DFT results

We ran rev-vdW-DF2 on surface-bound CH2C(CH2)NCCH2 on aluminum-terminated θ-CuAl2(001) (remark: this method missed its lab check; the surface itself rearranges) and found that its formation energy relative to CH4(g), NH3(g) and H2(g) is 4.63 eV.
We ran HISS on one F atom replacing one O atom in amorphous In-Ga-Zn oxide (In:Ga:Zn atomic ratio 2:3:1) (O site, originally CN = 3 with r(O–Ga) = 1.85, 2.02 Å and r(O–In) = 2.09 Å, E_C − E_F = 0, w.r.t. ½F2 and ½O2) (remark: a learned potential made the glass; not checked against measurements; one site in one model) and found that its formation energy in charge state +1 is -1.30 eV and its formation energy in charge state -1 is 0.88 eV.
When H adatom on Ru(0001) already carrying 3.9 CN species/nm² (surface cell area 1.02 nm²) is calculated with RPBE//rev-vdW-DF2 (remark: the same calculation in rev-vdW-DF2 missed its lab check on clean surfaces), the formation energy w.r.t. H2 gas is -0.32 eV and the adsorption energy penalty vs. the clean surface (positive = weaker binding) is 0.15 eV.
When SiH3SiH2 on Si-terminated C54 TiSi2(111) with 8.8 preadsorbed Br atoms per nm² (surface cell area 1.36 nm²) is calculated with RPBE//rev-vdW-DF2 (remark: the same calculation in rev-vdW-DF2 missed its lab check on clean surfaces; the surface itself rearranges; the layer rearranges into a higher form than its reference, and a lower one may exist; an adsorbed state may be short-lived; the layer has a lower arrangement that the search missed; the search may have missed a lower arrangement of the layer; may include a further rebuilding of the surface; the layer is metastable), the formation energy relative to SiH4(g) and H2(g) is 1.72 eV and the adsorption energy penalty vs. the clean surface (positive = weaker binding) is 1.60 eV.
We ran optB88-vdW//rev-vdW-DF2 on Mo(CH2CHCH2)Cp adsorbed on Mo(321) (remark: the same calculation in rev-vdW-DF2 missed its lab check) and found that its reaction energy of formation from solid molybdenum, gaseous CH4 and gaseous H2 is 5.16 eV.
We ran optB88-vdW//rev-vdW-DF2 on Ti(N(CH3)2)(NH3) adsorbed on N/Ti-terminated TiN(100) (remark: the same calculation in rev-vdW-DF2 missed its lab check) and found that its ΔE_form (ref. Ti(s), CH4(g), NH3(g), H2(g)) is 0.74 eV.
We ran HSE06 hybrid DFT on one N atom replacing one O atom in amorphous In-Ga-Zn oxide (In:Ga:Zn atomic ratio 1:1:2) (O site, originally CN = 3 with r(O–Ga) = 1.86, 1.88 Å and r(O–Zn) = 1.99 Å, E_C − E_F = 0, w.r.t. ½N2 and ½O2) (remark: a learned potential made the glass; not checked against measurements, and a related check on crystals missed; a single hole may be bound too weakly; one site in one model) and found that its formation energy in charge state 0 is 4.49 eV.
When adsorbed SiH3 on the Mo–Si-terminated t-MoSi2(110) surface (t = tetragonal) is calculated with rev-vdW-DF2 (remark: this method missed its lab check), the formation energy relative to SiH4(g) and H2(g) is -1.02 eV.